Simulation summary

perovskite-type SrTiO3 in which barium replaces 4 of the strontium atoms in 8 formula units, one quasi-random cell, (001) film clamped to the lattice of SrRuO3, space group P42mc, pseudocubic axes a ≤ b, single domain at 0 K and fixed strain by LDA (remark: the same calculation in r2SCAN+rVV10 missed its lab check; for one orientation of the dopants; the cell is polar, so this may be a frozen ferroelectric's response; omits the quantum motion that keeps real SrTiO3 non-polar) => average static dielectric constant 160, static dielectric constant perpendicular to the film 56.8, static relative permittivity along the a axis 211, static dielectric constant along b 211, static relative permittivity along the c axis 56.8
polar Pca2₁ HfO2 containing Cd on 6.25% of cation sites together with compensating O-site vacancies on 3.12% of O sites, stress-free, Hf30Cd2O62 SQS supercell, one configuration by r²SCAN => tr(ε^S)/3 (static, relative) 21.1, static dielectric constant along the long a axis at fixed strain 19.2, strain-clamped static dielectric constant ε_bb 22.1, low-frequency dielectric constant along [001], the polar axis, at constant strain 22.0
rutile TiO2 with 2 Al_Ti and 1 V_O per 8-f.u. cell, fully strained single-domain (100) epilayer on RuO2, lowest-energy configuration sampled, SG P1, axes as in ideal rutile, at 0 K and constant strain by r2SCAN+rVV10 with PBEsol's Born charges and ε∞ (remark: this method missed its lab check; functionals give different space groups; the cell is polar, so this may be a frozen ferroelectric's response; undoped rutile TiO2 comes out much too soft) => average static dielectric constant 42.6, static dielectric constant perpendicular to the film 31.6, static relative permittivity along the a axis 31.6, static dielectric constant along b 31.7, static relative permittivity along the c axis 64.3
tetragonal (P42/nmc) Hf0.5Zr0.5O2 with Al on 6.25% of the cation sites and compensating vacancies on 1.56% of the O sites, clamped to the polar phase's (111) plane at +2% biaxial strain, in its own lowest orientation, one quasi-random Hf15Zr15Al2O63 cell by PBEsol (remark: the same calculation in r2SCAN+rVV10 missed its lab check; the tetragonal cell is distorted, and is tetragonal only on average) => tr(ε^S)/3 (static, relative) 43.8, clamped out-of-plane static dielectric constant, with the fourfold axis tilted about 55° from the normal 37.7, lowest principal static dielectric constant at constant strain 19.5, second-largest principal static permittivity at constant strain 43.9, maximum principal static dielectric constant, strain-clamped 68.1